DFT results

When the band of the bend of OH bonded to Hf and Si (mixed with the bend of OH bonded to Hf; Hf-O stretch of OH bonded to Hf; the lower in wavenumber of 2 such; 2 modes per cell) at the reacting site before the step Hf-O-H* + SiMe3(NMe2) → Hf-O-SiMe3* + HNMe2 (earlier: HfCl4 binds at O-H and loses Cl as HCl, then H2O replaces the grafted group's Cl with OH, releasing HCl (three times)) on hydroxylated α-cristobalite SiO2(101) (single silanols, 4.9 OH/nm²) (slab model with a cell area of 1.6 nm²) is calculated with DFT (PBEsol) (remark: not checked against measurements; less sure, as it couples to atoms that were held), the IIR per cell (E ⊥ surface) is 14 km/mol.